Calculated properties

Task: estimate the LAK with a full core hole on r2SCAN geometries result for an O atom (neighbours Zn at 2.00 Å (which has 4 O), Zn at 2.05 Å (4 O), In at 2.20 Å (6 O), In at 2.22 Å (5 O)) in amorphous indium zinc oxide with an atomic In:Zn ratio of 1:2 (defect-free, quenched sample 7, 1 eV broadening, energy scale calibrated to ZnO's measured peak) (remark: such values missed their lab check; a learned potential made the glass).
Answer: O K-edge onset energy (σ = 0.25 Mb) 531.52 eV, O K-edge absorption centroid position in the 528–548 eV window 538.41 eV, O K-edge NEXAFS peak position (1st of 3) 534.3 eV, energy of the 2nd of 3 maxima in the oxygen K-edge X-ray absorption spectrum 538.3 eV and position of the 3rd of 3 oxygen K-edge X-ray absorption peaks 541.2 eV

Task: estimate the r2SCAN with half a core hole result for an O atom (neighbours Ga at 1.87 Å (which has 4 O), Zn at 1.95 Å (4 O), Zn at 2.01 Å (5 O), Zn at 2.43 Å (5 O)) in a-InGaZnO4 (cooling rate 270 K/ps) (defect-free, quenched sample 6, 1 eV broadening, energy scale calibrated to ZnO's measured peak) (remark: such values missed their lab check; a learned potential made the glass).
Answer: O K-edge onset energy (σ = 0.25 Mb) 532.16 eV, O K-edge absorption centroid position in the 528–548 eV window 538.68 eV and photon energy at the only peak of the oxygen K-edge X-ray absorption spectrum 535.3 eV

Task: estimate the r2SCAN with a full core hole result for an O atom (neighbours In at 2.01 Å (which has 6 O), In at 2.10 Å (5 O), In at 2.14 Å (6 O)) in amorphous In2O3 (a-In2O3) (defect-free, quenched sample 5, 1 eV broadening, energy scale calibrated to ZnO's measured peak) (remark: such values missed their lab check; a learned potential made the glass).
Answer: O K-edge onset energy (σ = 0.25 Mb) 531.46 eV, O K-edge absorption centroid position in the 528–548 eV window 538.19 eV, O K-edge NEXAFS peak position (1st of 2) 533.7 eV and energy of the 2nd of 2 maxima in the oxygen K-edge X-ray absorption spectrum 536.2 eV

Task: estimate the r2SCAN with half a core hole result for an O atom (neighbours Ga at 1.83 Å (which has 4 O), Ga at 1.86 Å (4 O), Zn at 1.91 Å (4 O)) in amorphous gallium zinc oxide with an atomic Ga:Zn ratio of 1:1 (defect-free, quenched sample 7, 1 eV broadening, energy scale calibrated to ZnO's measured peak) (remark: such values missed their lab check; a learned potential made the glass).
Answer: O K-edge onset energy (σ = 0.25 Mb) 533.04 eV, O K-edge absorption centroid position in the 528–548 eV window 539.30 eV, O K-edge NEXAFS peak position (1st of 2) 536.0 eV and energy of the 2nd of 2 maxima in the oxygen K-edge X-ray absorption spectrum 546.0 eV

Q: What does r2SCAN with half a core hole give for an O atom (neighbours In at 2.15 Å (which has 5 O), In at 2.15 Å (5 O), In at 2.16 Å (5 O), In at 2.26 Å (6 O)) in amorphous multicomponent oxide with In, Ga and Zn cations in a mole ratio of 10:1:1 (defect-free, quenched sample 5, 1 eV broadening, energy scale calibrated to ZnO's measured peak) (remark: such values missed their lab check; a learned potential made the glass)?
A: The O K-edge onset energy (σ = 0.25 Mb) is 531.65 eV, the O K-edge absorption centroid position in the 528–548 eV window is 538.42 eV, the O K-edge NEXAFS peak position (1st of 3) is 533.8 eV, the energy of the 2nd of 3 maxima in the oxygen K-edge X-ray absorption spectrum is 536.5 eV and the position of the 3rd of 3 oxygen K-edge X-ray absorption peaks is 538.6 eV.

Task: estimate the LAK with a full core hole on r2SCAN geometries result for an O atom (neighbours Ga at 1.75 Å (which has 4 O), Ga at 1.76 Å (4 O); 1.56 Å from the defect) at an O vacancy (charge +2; the missing O was bonded to 2 Ga; nearest metals Ga at 2.7 Å, Ga at 2.7 Å, Ga at 2.9 Å, Ga at 2.9 Å and Ga at 3.4 Å) in amorphous indium gallium oxide with an atomic In:Ga ratio of 1:5 (1 eV broadening, energy scale calibrated to ZnO's measured peak) (remark: such values missed their lab check; a learned potential made the glass; includes a lasting rearrangement of the glass).
Answer: O K-edge onset energy (σ = 0.25 Mb) 531.46 eV, O K-edge absorption centroid position in the 528–548 eV window 538.60 eV, O K-edge NEXAFS peak position (1st of 4) 533.5 eV, energy of the 2nd of 4 maxima in the oxygen K-edge X-ray absorption spectrum 536.7 eV, position of the 3rd of 4 oxygen K-edge X-ray absorption peaks 542.6 eV and E_peak (O K-edge XAS, peak 4 of 4) 547.3 eV

Task: estimate the r2SCAN with half a core hole result for the O atom (of those within 4 Å) whose 1s level changes most at an O vacancy (charge +2) in amorphous gallium zinc oxide with an atomic Ga:Zn ratio of 1:5 (remark: such values missed their lab check; a learned potential made the glass; some sites include a lasting rearrangement of the glass).
Answer: site-averaged O K-edge XANES onset energy (29 sites, 0.25 Mb cross-section criterion, 1 eV broadening, energy scale aligned with the measured ZnO peak) 531.78 eV, 29-site minimum of the O K-shell photoabsorption threshold E_th (0.25 Mb crossing, 1 eV smearing, calibrated to the experimental ZnO peak position) 531.04 eV, highest O K-edge XAS onset energy among 29 sites (at a cross section of 0.25 Mb, broadened by 1 eV, aligned to the experimental ZnO peak) 532.50 eV, spread (1 s.d.) of the X-ray absorption onset at the oxygen K edge among 29 sites 0.39 eV, O K-edge absorption onset averaged over the 5 sites bonded to 1 Ga and 2 Zn (0.25 Mb threshold, 1 eV broadening, calibrated to the measured ZnO peak) 531.55 eV and O K-edge absorption onset averaged over the 12 sites bonded to 1 Ga and 3 Zn (0.25 Mb threshold, 1 eV broadening, calibrated to the measured ZnO peak) 531.95 eV

Q: What does LAK with a full core hole on r2SCAN geometries give for an O atom (neighbours Ga at 1.85 Å (which has 5 O), Ga at 1.86 Å (4 O), Zn at 2.05 Å (5 O)) in amorphous gallium zinc oxide with an atomic Ga:Zn ratio of 2:1 (defect-free, quenched sample 3, 1 eV broadening, energy scale calibrated to ZnO's measured peak) (remark: such values missed their lab check; a learned potential made the glass)?
A: The O K-edge onset energy (σ = 0.25 Mb) is 532.43 eV, the O K-edge absorption centroid position in the 528–548 eV window is 538.64 eV, the O K-edge NEXAFS peak position (1st of 3) is 534.8 eV, the energy of the 2nd of 3 maxima in the oxygen K-edge X-ray absorption spectrum is 537.6 eV and the position of the 3rd of 3 oxygen K-edge X-ray absorption peaks is 545.4 eV.

Task: estimate the r2SCAN with half a core hole result for an O atom (neighbours Zn at 1.91 Å (which has 4 O), In at 2.04 Å (5 O), In at 2.11 Å (5 O)) in amorphous multicomponent oxide with In, Ga and Zn cations in a mole ratio of 3:1:2 (defect-free, quenched sample 5, 1 eV broadening, energy scale calibrated to ZnO's measured peak) (remark: such values missed their lab check; a learned potential made the glass).
Answer: O K-edge onset energy (σ = 0.25 Mb) 531.30 eV, O K-edge absorption centroid position in the 528–548 eV window 538.74 eV, O K-edge NEXAFS peak position (1st of 3) 533.6 eV, energy of the 2nd of 3 maxima in the oxygen K-edge X-ray absorption spectrum 537.4 eV and position of the 3rd of 3 oxygen K-edge X-ray absorption peaks 542.8 eV